Al2In2P2AsSb (P1) / PBEsol+D3 (remark: doubtful: it includes the strain energy of another functional's geometry) / ΔE_mix vs. I-4 In4P2AsSb and I-4 Al4P2AsSb: -4.296 meV per atom